Simulation summary

According to MS-B86bl, the (110) tetragonal GaSn2Sb surface [I-42d, no. 122] (11.2 Å thick film) has a calculated band gap of 0.00 eV.

At the TASK level, rhombohedral Sr2SiGeH12 [R-3m, no. 166] (remark: doubtful) shows a hole mass (harmonic mean over directions) of 0.973 m_e.

At the r²SCAN+D3(BJ)-ATM level, Pt incorporated on the Ir sublattice (site 2 of 2) in rhombohedral Mg3IrO6 [R-3, no. 148] (substituted fraction x = 1/4) (remark: not the ground state) shows a net spin moment of the cell of 7 μB and a largest spin moment on one atom of 1.335 μB.

At the r2SCAN level, the (110) tetragonal Pd2AuCu3 surface [P4/mmm, no. 123] (4.3 Å thick film) shows a work function of 5.10 eV.

At the PBEsol level, a neutral C self-interstitial in monoclinic Zr2Ta2MoC5 [C2/m, no. 12] (supercell size: 30 atoms) shows a density of states within about 0.4 eV of the Fermi level of 0.327 states/eV per atom.

According to HSE06, tetragonal TaNbB2 [P4/mmm, no. 123] has a calculated band gap of 0.00 eV.

At the PBEsol level, rhombohedral Co8Ge5Si3 [R3, no. 146] shows a density of states within about 0.4 eV of the Fermi level of 0.545 states/eV per atom.

At the r²SCAN+SOC level, In incorporated on the Ge sublattice (site 1 of 4) in tetragonal Ge3C2 [I-4m2, no. 119] (3.33% In-doped) shows a density of states within about 0.4 eV of the Fermi level of 0.080 states/eV per atom.

According to PBEsol, Rb2AsOF5 [I4mm] has a volume of 17.6 Å³/atom.

At the PBEsol level, a neutral vacant Ga site in rhombohedral CuGaSn2O6 [R3, no. 146] (pure-element reservoirs, 40-atom supercell) (remark: doubtful: a missing or small moment may come from starting with too little spin, or none) shows a formation energy of 3.85 eV.

According to HISS, the (100) tetragonal Mg6CuZn surface [I4/mmm, no. 139] (8.8 Å thick film) (remark: doubtful) has a density of states within about 0.2 eV of the Fermi level of 0.300 states/eV per atom.

At the PBEsol level, BaZn2O3 [Immm] shows a shear modulus (Hill average) of 54.30 GPa, a Young's modulus (Hill average) of 142.5 GPa and a Poisson's ratio (Hill average) of 0.312.

At the HSE06 level, a neutral Fr interstitial in Fr2HCl [R-3m] (28-atom cell) (remark: doubtful) shows a net spin moment of the cell of 1 μB.

According to r2SCAN, a neutral Ba self-interstitial in tetragonal Ba2Au4AlGe3 [P-4m2, no. 115] (supercell size: 30 atoms) has a density of states within about 0.4 eV of the Fermi level of 0.409 states/eV per atom.

According to PET-OMAD-S (machine-learned potential), Sr5V4O15 [P-3m1] has a bulk modulus of 130 GPa.

At the HSE06 level, cubic Rb2MgCdF6 [Fm-3m, no. 225] shows a formation energy of -2.98 eV/atom.

According to r2SCAN, Bi incorporated on the Te sublattice in monoclinic NaInSeTe [Cc, no. 9] (substituted fraction x = 1/8) has a net spin moment of the cell of 0.998 μB and a largest spin moment on one atom of 0.341 μB.

At the HSE06 level, Sb incorporated on the Cu sublattice in chalcopyrite CuAlS2 [I-42d, no. 122] (substituted fraction x = 1/10) shows a calculated widest gap near the Fermi level of 1.703 eV and a calculated gap between filled and empty levels of 1.703 eV. As measured, undoped CuAlS2 (chalcopyrite, I-42d) has a band gap of 3.5 eV (direct).

According to LDA, the (11-20) surface of Pb3Sn2STe4 [R3m] (8.9 Å film) has an ionization potential of 4.80 eV.

At the LDA level, Pd3AuCu [C2/c] (remark: doubtful: it includes the strain energy of another functional's geometry) shows a formation energy of -0.04 eV/atom.

According to PET-OMAD-S (machine-learned potential), a neutral vacant Nb site (next to 4 S and 2 Se) in orthorhombic NbMoS2Se2 [Imm2, no. 44] (pure-element reservoirs, 24-atom supercell) (remark: doubtful: it includes the strain energy of another functional's geometry) has a formation energy of 5.39 eV.

At the HSE06 level, ZrMnZn2Cu2 [Imm2] (remark: doubtful: it includes the strain energy of another functional's geometry) shows an energy of mixing from ZrMnZn4 and ZrMnCu4 in the F-43m structure of -62.20 meV/atom.

According to HSE06, a neutral C vacancy (site 2 of 2) in Hf8C3N3S2 [P-3m1] (48-atom cell) has a density of states within about 0.4 eV of the Fermi level of 0.226 states/eV per atom.

According to r²SCAN+D3(BJ), N incorporated on the S sublattice (site 1 of 2) in monoclinic Pt2SSe2Te [Cm, no. 8] (substituted fraction x = 1/6) has a substitution energy of 3.82 eV.